DFT results

With PBE0-D3(BJ)/SMD//B3LYP-D4, we obtain for the solution-phase oxidation by HO2⁻ of the Si–Si linkage in Si(SiH3)F2–SiH3 (a cluster mimicking silicon, with water as solvent) (cluster-continuum, 1 added explicit waters, etchant at 1 M, stepwise oxidative path) (remark: this method missed its lab check; the change with temperature is unreliable; with so few waters the barrier may be far off) a log10(k_Eyring/s⁻¹) per bond at 80 °C with 1 mol/L etchant of 7.7.